Relaxed structures from a DFT study of interstitial H near the interface of amorphous Al2O3 on monolayer MoS2

They can include metastable forms and reference structures, such as a clean host or a free molecule. Learned potentials proposed many of the starting structures, and made any amorphous part.

A periodic cell (Al60H9Mo16O94S32, charge -1), relaxed in r2SCAN+rVV10:
211
Lattice="12.6898 0 0 0 10.9897 0 0 0 19.6064" pbc="T T T"
S 3.591 1.64 1.48
S 6.76 1.64 1.48
S 9.929 1.638 1.488
S 1.991 4.379 1.51
S 5.17 4.381 1.481
S 8.343 4.383 1.478
S 11.526 4.381 1.478
S 0.419 7.13 1.458
S 3.597 7.124 1.473
S 6.759 7.13 1.485
S 9.923 7.141 1.476
S 2.02 9.872 1.485
S 5.178 9.877 1.485
S 8.343 9.881 1.483
S 11.489 9.881 1.492
S 0.389 1.653 1.558
Mo 2.008 0.723 3.04
Mo 5.176 0.722 3.038
Mo 8.34 0.722 3.042
Mo 3.587 3.467 3.05
Mo 6.758 3.468 3.043
Mo 9.934 3.477 3.039
Mo 2.005 6.221 3.031
Mo 5.174 6.208 3.042
Mo 8.346 6.213 3.037
Mo 11.52 6.222 3.02
Mo 3.601 8.949 3.039
Mo 0.402 8.959 3.018
Mo 6.765 8.964 3.044
Mo 11.503 0.715 3.06
Mo 0.409 3.489 3.081
Mo 9.924 8.967 3.05
S 0.414 1.635 4.618
S 3.595 1.628 4.592
S 6.757 1.638 4.603
S 9.923 1.646 4.602
S 2.009 4.407 4.615
S 5.174 4.379 4.607
S 8.346 4.384 4.601
S 11.504 4.42 4.591
S 0.414 7.136 4.583
S 3.589 7.124 4.6
S 6.761 7.129 4.6
S 9.938 7.13 4.589
S 1.99 9.855 4.551
S 5.176 9.88 4.6
S 8.342 9.883 4.61
S 11.521 9.869 4.604
H 2.027 10.599 6.534
H 8.394 7.024 6.723
H 9.285 2.332 7.209
H 3.32 2.359 7.236
O 2.345 2.651 7.266
O 11.401 3.6 7.326
O 2.38 10.9 7.386
O 10.599 9.185 7.632
O 4.789 2.041 7.734
O 11.706 6.635 7.671
O 8.565 6.917 7.67
O 12.43 0.678 7.809
O 0.81 8.938 7.834
O 9.598 1.773 7.928
O 6.667 4.558 7.913
Al 1.457 1.319 8.137
O 3.875 4.787 8.1
Al 12.048 4.958 8.128
O 1.12 5.38 8.064
Al 10.278 7.591 8.168
Al 12.049 9.921 8.194
Al 11.463 2.151 8.26
Al 0.826 7.188 8.291
O 2.78 7.594 8.305
Al 5.282 3.617 8.37
O 4.617 9.897 8.416
Al 2.201 4.032 8.457
Al 7.165 6.062 8.538
Al 2.593 9.4 8.451
O 5.656 7.129 8.565
Al 5.218 0.623 8.673
Al 3.99 6.412 8.761
O 0.589 2.782 9.035
O 6.886 1.092 9.103
Al 8.588 1.462 9.373
Al 5.593 8.726 9.359
O 2.427 1.139 9.608
O 11.603 4.906 9.866
O 10.146 7.247 9.868
O 11.016 2.042 10.021
O 0.279 7.381 9.987
O 12.071 9.972 9.977
O 9.428 0.123 10.145
O 5.302 3.414 10.168
O 2.63 3.753 10.155
O 7.679 6.097 10.218
O 6.978 9.329 10.207
O 2.222 9.703 10.2
O 4.904 0.58 10.474
O 3.747 6.162 10.52
Al 1.569 2.364 10.605
O 8.059 2.613 10.635
Al 11.322 0.38 10.795
Al 11.681 3.457 10.84
Al 11.576 6.492 10.783
Al 3.176 0.199 10.931
Al 6.237 1.936 10.859
O 4.712 8.572 10.879
Al 0.642 8.923 10.881
Al 4.014 4.442 11.105
Al 8.298 10.144 11.05
O 0.314 0.946 11.34
Al 8.951 7.18 11.26
Al 3.497 7.553 11.645
Al 6.879 5.547 11.693
O 0.482 3.294 11.809
O 9.266 8.872 11.774
Al 5.678 9.928 11.769
O 7.083 0.161 11.981
O 2.649 1.692 12.131
Al 8.822 3.132 12.112
O 10.504 3.662 12.15
O 10.261 6.324 12.123
O 1.841 7.993 12.1
O 12.615 5.788 12.228
O 5.363 4.959 12.283
O 12.121 8.534 12.291
O 3.95 10.377 12.409
O 10.734 0.002 12.454
O 5.924 2.294 12.617
O 2.925 4.391 12.638
O 7.688 6.828 12.56
O 7.736 4.346 12.722
Al 0.784 1.585 12.918
Al 10.61 9.289 12.958
Al 1.017 4.489 13.086
Al 0.553 7.247 13.106
O 8.802 1.788 13.204
Al 10.897 5.09 13.23
O 6.223 8.996 13.196
O 4.059 7.14 13.336
Al 3.241 2.753 13.597
Al 7.079 1.206 13.651
Al 6.179 3.845 13.72
O 1.383 0.047 13.786
Al 10.304 1.088 13.777
Al 3.128 10.856 13.836
Al 3.433 5.607 14.04
H 9.252 9.599 14.013
O 12.01 1.605 14.072
O 1.497 2.906 14.103
O 1.637 5.913 14.113
Al 8.177 6.005 14.062
Al 4.916 8.438 14.193
O 12.212 4.445 14.293
O 4.419 3.933 14.502
O 9.606 4.99 14.462
O 3.719 1.325 14.636
O 12.265 7.263 14.596
Al 7.588 9.049 14.748
O 6.826 2.572 14.849
O 6.938 10.844 14.826
O 6.753 5.36 14.93
O 8.698 7.492 14.925
O 3.594 9.511 14.911
O 11.548 9.854 14.896
Al 0.182 0.033 15.072
O 9.753 0.688 15.355
Al 12.584 2.922 15.414
Al 0.085 5.741 15.645
O 5.99 8.279 15.554
O 3.673 5.859 15.862
Al 12.436 8.393 15.954
O 0.533 1.351 16.222
Al 9.898 4.485 16.224
O 1.012 9.684 16.19
Al 10.056 10.093 16.22
O 10.992 2.994 16.297
Al 4.508 4.333 16.285
Al 9.787 7.093 16.339
Al 4.032 1.426 16.388
O 0.782 4.215 16.424
O 11.116 5.828 16.426
O 8.339 9.57 16.407
Al 2.756 9.543 16.464
Al 7.019 2.539 16.626
O 0.972 7.076 16.649
O 8.653 3.338 16.741
Al 7.032 10.868 16.663
Al 9.661 1.786 16.774
O 3.415 3.041 16.847
Al 6.998 5.546 16.758
O 10.814 8.482 16.796
O 5.657 1.224 16.863
O 8.715 5.858 17.011
O 6.043 4.026 17.073
Al 2.62 6.629 17.129
O 2.946 0.205 17.17
Al 5.42 8.095 17.197
O 8.023 1.158 17.342
O 3.546 8.199 17.316
O 10.546 0.295 17.576
Al 2.007 3.87 17.602
Al 1.324 0.827 17.663
O 6.02 6.613 17.721
O 5.968 9.721 17.764
H 11.289 0.198 18.191
O 2.628 5.326 18.26
H 5.487 10.216 18.435
O 1.518 2.406 18.532
H 0.343 9.93 18.703
O 0.389 10.885 18.773
H 0.99 2.436 19.349

A periodic cell (Al60H9Mo16O94S32, charge -1), relaxed in r2SCAN+rVV10:
211
Lattice="12.6898 0 0 0 10.9897 0 0 0 19.6064" pbc="T T T"
S 3.674 1.511 1.513
S 6.847 1.511 1.521
S 10.013 1.508 1.527
S 2.079 4.251 1.534
S 5.258 4.253 1.518
S 8.429 4.255 1.52
S 11.608 4.254 1.514
S 0.499 7.004 1.491
S 3.685 6.998 1.503
S 6.846 7.002 1.523
S 10.005 7.013 1.516
S 2.1 9.747 1.514
S 5.265 9.749 1.517
S 8.429 9.753 1.524
S 11.569 9.752 1.531
S 0.474 1.523 1.593
Mo 2.093 0.594 3.074
Mo 5.259 0.594 3.075
Mo 8.426 0.593 3.084
Mo 11.588 0.586 3.096
Mo 3.673 3.34 3.082
Mo 6.843 3.34 3.082
Mo 10.021 3.347 3.079
Mo 0.497 3.362 3.109
Mo 2.09 6.096 3.058
Mo 5.259 6.081 3.077
Mo 8.431 6.086 3.078
Mo 11.604 6.095 3.058
Mo 0.487 8.832 3.052
Mo 3.684 8.823 3.068
Mo 6.848 8.836 3.08
Mo 10.008 8.838 3.092
S 0.501 1.509 4.649
S 3.675 1.503 4.628
S 6.839 1.509 4.642
S 10.011 1.516 4.643
S 2.094 4.285 4.639
S 5.256 4.252 4.642
S 8.432 4.254 4.642
S 11.596 4.29 4.624
S 0.502 7.009 4.616
S 3.671 6.998 4.63
S 6.844 7.002 4.637
S 10.022 7.001 4.632
S 2.078 9.725 4.587
S 11.608 9.74 4.642
S 5.257 9.751 4.634
S 8.425 9.754 4.65
H 1.938 10.627 6.543
H 8.322 7.017 6.792
H 3.273 2.383 7.257
H 9.251 2.474 7.278
O 2.295 2.674 7.281
O 11.325 3.635 7.375
O 2.304 10.93 7.386
O 11.641 6.662 7.678
O 8.51 6.945 7.739
O 10.536 9.211 7.657
O 12.364 0.701 7.835
O 4.743 2.082 7.754
O 0.748 8.962 7.829
O 9.53 1.836 7.944
O 6.641 4.607 8.04
O 1.064 5.403 8.045
Al 1.394 1.348 8.148
O 3.837 4.818 8.093
Al 11.989 4.994 8.161
Al 10.226 7.62 8.211
Al 11.99 9.94 8.214
Al 11.403 2.175 8.293
Al 0.765 7.21 8.276
O 2.729 7.625 8.288
Al 5.239 3.65 8.41
Al 2.159 4.072 8.447
Al 2.525 9.428 8.447
O 4.553 9.95 8.417
Al 7.113 6.13 8.637
O 5.606 7.184 8.567
Al 5.164 0.667 8.701
Al 3.945 6.449 8.745
O 6.824 1.173 9.148
O 0.53 2.805 9.052
Al 8.538 1.532 9.399
Al 5.521 8.778 9.359
O 2.379 1.169 9.613
O 11.574 4.954 9.903
O 10.094 7.283 9.911
O 0.222 7.382 9.966
O 12.015 9.964 9.998
O 9.373 0.17 10.134
O 10.972 2.058 10.055
O 2.57 3.801 10.149
O 5.217 3.419 10.201
O 6.88 9.439 10.207
O 2.157 9.722 10.197
O 7.572 6.273 10.344
O 4.851 0.585 10.508
O 3.71 6.192 10.498
Al 1.532 2.404 10.606
O 8.024 2.683 10.667
Al 11.266 0.371 10.815
Al 11.648 3.487 10.845
Al 11.535 6.556 10.84
Al 3.096 0.211 10.938
Al 6.202 1.982 10.884
O 4.652 8.609 10.879
Al 0.587 8.893 10.889
Al 8.232 10.209 11.039
Al 3.955 4.484 11.104
Al 8.913 7.242 11.328
O 0.262 0.933 11.36
Al 3.422 7.584 11.611
Al 5.602 10.033 11.725
O 0.442 3.298 11.822
Al 6.814 5.71 11.83
O 9.166 8.938 11.772
O 7.044 0.27 11.974
O 1.759 7.94 12.032
O 2.605 1.734 12.124
Al 8.805 3.232 12.126
O 10.491 3.717 12.155
O 10.199 6.35 12.151
O 5.299 5.023 12.288
O 12.552 5.796 12.312
O 12.012 8.432 12.274
O 3.868 10.398 12.407
O 10.642 10.934 12.461
O 5.862 2.365 12.642
O 2.847 4.438 12.635
O 7.688 4.424 12.741
O 7.713 6.906 12.774
Al 0.767 1.583 12.913
Al 10.527 9.212 13.015
Al 0.962 4.485 13.108
O 8.795 1.882 13.231
Al 10.944 5.16 13.232
Al 0.515 7.31 13.229
O 6.155 9.12 13.172
O 3.979 7.174 13.312
Al 7.054 1.331 13.639
Al 3.197 2.765 13.602
Al 10.287 1.103 13.712
Al 6.073 3.912 13.716
O 1.396 0.092 13.813
Al 3.127 10.875 13.87
Al 3.336 5.649 14.028
O 11.98 1.587 14.053
O 1.462 2.894 14.122
Al 4.872 8.457 14.148
O 1.517 5.879 14.182
Al 8.111 5.867 14.164
O 12.149 4.348 14.351
O 9.622 4.911 14.423
H 1.018 8.356 14.412
O 9.288 8.927 14.351
O 4.319 3.952 14.489
O 3.737 1.348 14.646
O 11.739 6.938 14.692
Al 7.456 9.244 14.715
O 6.886 0.006 14.812
O 6.853 2.704 14.849
O 6.556 5.355 14.846
O 11.662 9.753 14.755
O 3.609 9.537 14.927
Al 0.181 10.976 15.065
O 9.771 0.466 15.219
Al 12.552 2.838 15.388
O 5.994 8.296 15.474
Al 12.681 5.599 15.732
Al 12.571 8.376 15.729
O 3.615 5.92 15.826
O 8.502 6.682 15.784
Al 10.24 6.982 15.91
Al 9.941 9.774 15.949
Al 9.873 4.318 16.114
O 0.423 1.306 16.243
O 10.758 2.799 16.24
Al 4.388 4.385 16.262
O 1.031 9.757 16.331
Al 4.05 1.473 16.405
O 8.177 9.688 16.449
O 0.651 4.084 16.504
Al 2.793 9.555 16.485
Al 6.986 2.816 16.619
Al 7.075 5.589 16.628
O 11.005 5.551 16.646
O 0.889 7.006 16.577
Al 7.019 0.076 16.654
Al 9.816 1.381 16.703
O 10.916 8.395 16.673
O 3.34 3.051 16.819
O 8.292 4.19 16.844
O 5.701 1.385 16.908
O 5.874 4.163 17.073
Al 2.562 6.639 17.096
O 2.989 0.224 17.173
O 8.127 1.49 17.156
Al 5.513 8.138 17.158
O 3.56 8.175 17.305
O 10.527 10.971 17.487
Al 1.285 0.697 17.628
Al 1.941 3.799 17.638
O 6.284 6.734 17.693
O 5.864 9.85 17.672
H 11.259 10.849 18.108
O 2.55 5.306 18.198
H 5.281 10.309 18.285
O 1.504 2.292 18.524
H 0.331 9.854 18.695
O 0.382 10.805 18.817
H 1.025 2.277 19.371

A periodic cell (Al60H9Mo16O94S32, charge +1), relaxed in r2SCAN+rVV10:
211
Lattice="12.6898 0 0 0 10.9897 0 0 0 19.6064" pbc="T T T"
S 3.63 1.666 1.535
S 6.799 1.664 1.537
S 9.967 1.663 1.547
S 5.212 4.407 1.535
S 8.384 4.409 1.535
S 11.563 4.41 1.536
S 3.638 7.148 1.527
S 0.456 7.159 1.518
S 6.799 7.155 1.54
S 9.961 7.167 1.534
S 2.056 9.899 1.547
S 5.221 9.903 1.536
S 8.382 9.905 1.541
S 0.425 1.675 1.612
S 2.032 4.407 1.56
S 11.524 9.906 1.556
Mo 5.213 0.747 3.094
Mo 8.378 0.745 3.1
Mo 11.542 0.74 3.12
Mo 2.047 0.752 3.097
Mo 0.449 3.514 3.131
Mo 3.629 3.494 3.101
Mo 6.798 3.494 3.097
Mo 9.972 3.504 3.097
Mo 2.045 6.248 3.087
Mo 5.214 6.233 3.096
Mo 8.385 6.239 3.093
Mo 11.559 6.251 3.078
Mo 0.44 8.985 3.083
Mo 3.643 8.974 3.09
Mo 6.803 8.989 3.099
Mo 9.961 8.991 3.109
S 3.631 1.657 4.647
S 11.547 4.447 4.644
S 0.455 7.16 4.642
S 9.974 7.155 4.648
S 2.037 9.883 4.61
S 0.453 1.663 4.672
S 6.794 1.664 4.658
S 9.96 1.673 4.657
S 2.05 4.431 4.664
S 5.214 4.404 4.659
S 8.384 4.41 4.658
S 3.63 7.151 4.653
S 6.799 7.154 4.654
S 5.214 9.905 4.654
S 8.379 9.907 4.668
S 11.557 9.894 4.664
H 2.011 10.703 6.581
H 8.309 7 6.754
H 9.059 2.068 7.123
H 3.199 2.32 7.333
O 2.219 2.64 7.376
O 11.374 3.46 7.354
O 2.27 10.932 7.488
O 10.533 9.147 7.643
O 11.633 6.571 7.657
O 8.512 6.899 7.697
O 12.336 0.632 7.83
O 4.662 2.06 7.778
O 0.747 8.892 7.839
O 9.428 1.654 7.912
O 6.667 4.554 8.026
O 3.897 4.83 8.036
O 1.056 5.335 7.988
Al 11.986 4.88 8.07
Al 11.226 1.985 8.201
Al 0.758 7.133 8.236
Al 10.216 7.547 8.16
Al 11.99 9.864 8.184
Al 1.308 1.328 8.253
O 2.722 7.568 8.291
Al 5.262 3.613 8.385
Al 2.26 4.129 8.368
Al 2.515 9.372 8.444
O 4.517 9.891 8.428
Al 7.135 6.085 8.603
O 5.638 7.164 8.566
Al 5.093 0.618 8.678
Al 3.988 6.446 8.73
O 6.756 1.077 9.093
O 0.469 2.726 9.286
Al 8.446 1.37 9.377
Al 5.525 8.747 9.368
O 2.317 1.125 9.708
O 11.561 4.811 9.811
O 10.105 7.212 9.873
O 10.935 1.829 10
O 0.229 7.27 9.953
O 11.986 9.884 9.984
O 9.28 0.005 10.136
O 2.644 3.886 10.083
O 5.237 3.397 10.188
O 2.131 9.659 10.211
O 7.608 6.202 10.31
O 6.874 9.351 10.267
O 4.822 0.556 10.5
O 3.761 6.189 10.492
Al 1.744 2.52 10.622
O 7.993 2.539 10.636
Al 11.783 3.269 10.637
Al 11.522 6.372 10.707
Al 11.026 0.173 10.772
Al 0.585 8.785 10.837
Al 6.157 1.925 10.872
O 4.629 8.599 10.882
Al 3.107 0.134 10.958
Al 4.028 4.497 11.097
Al 8.199 10.079 11.142
Al 8.952 7.145 11.307
Al 3.443 7.55 11.628
O 0.107 0.583 11.651
O 0.474 3.097 11.832
Al 6.851 5.623 11.784
Al 5.606 9.948 11.764
O 9.19 8.826 11.851
O 7.027 0.187 12.012
Al 8.832 3.119 12.049
O 10.552 3.54 11.992
O 2.607 1.7 12.128
O 10.274 6.243 12.089
O 1.768 7.892 12.079
H 0.136 10.733 12.135
O 12.596 5.66 12.205
O 5.325 4.992 12.291
O 12.092 8.467 12.306
O 3.885 10.358 12.433
O 10.544 10.826 12.503
O 5.825 2.294 12.638
O 2.875 4.376 12.597
O 7.703 4.312 12.668
O 7.766 6.799 12.739
Al 0.811 1.604 12.982
Al 1.006 4.415 13.089
Al 10.941 4.933 13.082
Al 0.478 7.151 13.101
Al 10.568 9.107 13.076
O 8.811 1.818 13.209
O 6.197 9.021 13.196
O 4.009 7.137 13.314
Al 7.066 1.259 13.636
Al 3.257 2.72 13.613
Al 10.31 1.069 13.722
Al 6.088 3.838 13.698
O 1.445 0.073 13.835
Al 3.18 10.826 13.915
Al 3.389 5.6 14.014
O 12.005 1.571 14.086
O 1.514 2.886 14.144
Al 8.114 5.742 14.114
O 1.564 5.868 14.12
Al 4.918 8.379 14.191
O 12.185 4.34 14.287
O 9.637 4.803 14.3
O 4.33 3.924 14.486
O 9.459 8.643 14.489
O 12.116 7.155 14.628
O 3.775 1.311 14.664
O 6.866 2.629 14.828
O 6.56 5.269 14.803
Al 7.49 9.149 14.784
O 11.714 9.759 14.85
O 6.948 10.911 14.818
O 3.673 9.49 14.957
Al 0.264 10.95 15.129
O 9.784 0.446 15.23
Al 12.564 2.843 15.417
O 6.038 8.244 15.521
Al 0.061 5.654 15.651
O 8.462 6.571 15.734
O 3.648 5.905 15.806
Al 10.112 7.149 15.781
Al 9.902 4.365 16.036
Al 12.553 8.373 15.964
Al 10.034 9.817 16.043
O 10.799 2.837 16.234
O 1.146 9.63 16.18
O 0.495 1.307 16.275
Al 4.405 4.364 16.273
Al 4.091 1.455 16.427
O 11.012 5.691 16.378
O 8.255 9.633 16.447
O 0.669 4.13 16.479
Al 2.878 9.539 16.533
Al 7.022 2.764 16.599
Al 7.09 5.519 16.604
O 0.972 7.006 16.601
Al 7.071 0.031 16.668
Al 9.857 1.409 16.703
O 3.346 3.026 16.811
O 8.335 4.14 16.783
O 10.92 8.369 16.754
O 5.744 1.331 16.901
O 5.903 4.101 17.047
Al 2.644 6.638 17.113
O 3.004 0.219 17.203
O 8.167 1.451 17.154
Al 5.574 8.087 17.216
O 3.639 8.158 17.345
O 10.597 0.005 17.477
Al 1.966 3.838 17.621
Al 1.364 0.815 17.706
O 6.321 6.654 17.692
O 5.953 9.799 17.706
H 11.351 10.842 18.08
O 2.653 5.297 18.188
H 5.47 10.225 18.423
O 1.528 2.388 18.573
O 0.344 10.817 18.669
H 0.616 10.066 19.198
H 1.027 2.39 19.412

A periodic cell (Al60H9Mo16O94S32, charge +1), relaxed in r2SCAN+rVV10:
211
Lattice="12.6898 0 0 0 10.9897 0 0 0 19.6064" pbc="T T T"
S 3.747 1.603 1.544
S 6.916 1.605 1.544
S 10.089 1.603 1.548
S 5.329 4.345 1.543
S 8.503 4.35 1.538
S 11.69 4.348 1.536
S 0.583 7.098 1.517
S 3.757 7.09 1.534
S 6.916 7.094 1.544
S 10.083 7.107 1.533
S 2.183 9.837 1.546
S 5.334 9.845 1.543
S 8.505 9.849 1.54
S 0.552 1.611 1.625
S 2.156 4.345 1.57
S 11.652 9.844 1.553
Mo 2.169 0.682 3.107
Mo 5.333 0.687 3.103
Mo 8.5 0.688 3.102
Mo 11.663 0.677 3.119
Mo 3.748 3.431 3.112
Mo 6.919 3.436 3.103
Mo 10.095 3.446 3.097
Mo 0.572 3.453 3.139
Mo 2.166 6.187 3.093
Mo 5.333 6.172 3.103
Mo 8.507 6.179 3.094
Mo 11.681 6.192 3.076
Mo 0.568 8.925 3.076
Mo 3.762 8.915 3.101
Mo 6.923 8.931 3.098
Mo 10.084 8.931 3.109
S 11.669 4.391 4.642
S 0.574 7.102 4.642
S 10.096 7.096 4.648
S 2.155 9.815 4.62
S 0.57 1.598 4.677
S 3.749 1.594 4.659
S 6.917 1.605 4.664
S 10.085 1.614 4.656
S 5.334 4.344 4.666
S 2.169 4.373 4.673
S 8.509 4.351 4.66
S 3.75 7.088 4.662
S 6.921 7.097 4.653
S 5.339 9.844 4.66
S 8.501 9.847 4.666
S 11.682 9.831 4.662
H 1.895 10.674 6.577
H 8.226 7.04 6.74
H 8.904 2.043 7.053
H 3.144 2.321 7.314
O 11.349 3.493 7.313
O 2.178 2.639 7.369
O 2.188 10.927 7.465
O 10.482 9.138 7.638
O 11.616 6.571 7.672
O 8.451 6.905 7.675
O 12.261 0.646 7.837
O 9.334 1.685 7.837
O 4.65 2.052 7.792
O 0.687 8.903 7.87
O 6.607 4.551 7.983
Al 11.126 2.009 8.118
O 3.823 4.807 8.084
Al 11.971 4.877 8.088
O 1.034 5.347 8.057
Al 10.174 7.53 8.127
Al 1.255 1.33 8.243
Al 11.923 9.872 8.204
Al 0.716 7.148 8.286
O 2.669 7.588 8.316
Al 5.21 3.616 8.39
Al 2.182 4.08 8.447
O 4.454 9.917 8.428
Al 2.453 9.395 8.455
Al 7.064 6.079 8.564
O 5.559 7.147 8.567
Al 5.092 0.628 8.703
Al 3.903 6.429 8.75
O 6.76 1.126 9.15
O 0.458 2.764 9.254
Al 5.431 8.74 9.345
Al 8.485 1.452 9.397
O 2.304 1.11 9.674
O 11.534 4.801 9.825
O 10.054 7.16 9.832
O 10.801 1.93 9.896
O 0.173 7.317 10.01
O 11.931 9.892 10.001
O 9.296 0.06 10.123
O 2.614 3.804 10.141
O 5.23 3.429 10.198
O 6.778 9.407 10.195
O 2.097 9.657 10.239
O 7.544 6.168 10.275
O 4.802 0.556 10.52
O 3.655 6.188 10.518
Al 1.635 2.438 10.642
Al 11.772 3.239 10.636
O 7.99 2.574 10.688
Al 11.474 6.361 10.687
Al 11.141 0.297 10.789
Al 6.157 1.954 10.865
O 4.579 8.591 10.882
Al 0.514 8.872 10.88
Al 3.068 0.147 10.957
Al 8.13 10.14 11.003
Al 3.973 4.49 11.108
Al 8.877 7.096 11.223
O 0.049 0.887 11.438
Al 3.347 7.585 11.621
O 9.043 8.808 11.67
Al 5.565 9.981 11.722
O 0.473 3.231 11.838
Al 6.816 5.599 11.769
O 7.017 0.202 11.997
O 10.543 3.525 12.022
O 2.586 1.7 12.133
Al 8.831 3.106 12.111
O 10.213 6.259 12.08
O 1.674 7.949 12.138
O 12.525 5.687 12.234
O 5.293 4.998 12.301
O 11.977 8.49 12.384
O 3.86 10.354 12.434
O 10.525 10.825 12.48
O 5.829 2.32 12.633
O 2.84 4.412 12.64
O 7.705 4.329 12.697
O 7.724 6.807 12.695
Al 0.737 1.559 12.897
Al 10.304 9.1 12.85
Al 0.977 4.423 13.093
Al 10.93 4.94 13.069
Al 0.398 7.141 13.111
O 6.143 9.057 13.178
O 8.826 1.808 13.307
O 3.934 7.165 13.306
Al 7.036 1.293 13.621
Al 3.202 2.743 13.617
Al 6.065 3.872 13.703
H 12.292 9.413 13.712
O 1.452 0.099 13.817
Al 10.328 1.013 13.75
Al 3.176 10.871 13.906
Al 3.348 5.627 14.02
O 12.015 1.528 14.115
O 1.469 2.874 14.147
Al 8.125 5.78 14.084
O 1.498 5.897 14.146
Al 4.838 8.421 14.161
O 12.161 4.337 14.311
O 9.658 4.847 14.327
O 9.328 8.898 14.375
O 4.316 3.948 14.491
O 12.014 9.669 14.634
O 3.765 1.35 14.669
O 11.993 7.106 14.675
Al 7.379 9.196 14.693
O 6.842 2.669 14.824
O 6.578 5.321 14.806
O 6.901 10.962 14.807
O 3.623 9.533 14.971
Al 0.339 0.043 15.147
O 10.027 0.348 15.332
Al 12.594 2.843 15.406
O 5.968 8.268 15.48
Al 0.078 5.62 15.659
O 8.543 6.668 15.661
Al 10.259 7.039 15.729
O 3.619 5.93 15.811
Al 12.601 8.377 15.972
Al 9.922 4.337 16.051
Al 9.768 9.746 16.088
O 0.479 1.328 16.339
O 10.793 2.803 16.254
Al 4.412 4.402 16.261
O 1.122 9.684 16.259
Al 4.066 1.511 16.429
O 0.691 4.125 16.485
O 11.051 5.632 16.474
O 8.074 9.631 16.468
Al 6.966 0.085 16.649
Al 7.015 2.823 16.584
Al 7.11 5.581 16.583
O 0.965 7.024 16.578
O 10.898 8.45 16.611
Al 2.869 9.593 16.574
Al 9.861 1.384 16.752
O 3.352 3.084 16.827
O 8.339 4.192 16.775
O 5.719 1.41 16.909
O 5.912 4.171 17.042
O 8.149 1.47 17.078
Al 2.639 6.674 17.129
O 3.007 0.277 17.214
Al 5.558 8.133 17.188
O 3.625 8.187 17.348
Al 1.974 3.874 17.653
O 6.371 6.736 17.664
O 5.842 9.867 17.675
O 10.396 10.932 17.678
Al 1.369 0.839 17.774
O 2.613 5.353 18.218
H 5.346 10.269 18.397
O 1.552 2.428 18.604
H 12.393 10.488 18.632
H 10.061 10.733 18.56
O 0.603 10.752 18.848
H 1.096 2.424 19.469
